Crystal; Case; Method; Remark; Transition level above valence band of GaAs (0/-1) [eV]; Transition level below conduction band of GaAs (0/-1) [eV]; Transition level above valence band of amorphous Al2O3 (0/-1) [eV]; Transition level below conduction band of amorphous Al2O3 (0/-1) [eV]
regular arsenic-arsenic bond near the interface of Al₂O₃ with the arsenic-terminated (001) face of GaAs; 1.0 Å into the GaAs from interface 1, the upper As-terminated (001) face of GaAs against Al2O3, at a site bonded to 1 As + 2 Ga; DFT-HSE06; "one site in one model; one charge is only metastable; this method missed its lab check"; 1.52; -0.28; 5.50; -0.07